DFT results

formula	symmetry	case	method	result
BiIrZr6Sb	P-6	-	PBEsol	volume 21.6 Å³/atom
(100) Rb2SiH5F surface	I4mm	8.6 Å thick	r2SCAN	electron affinity 1.35 eV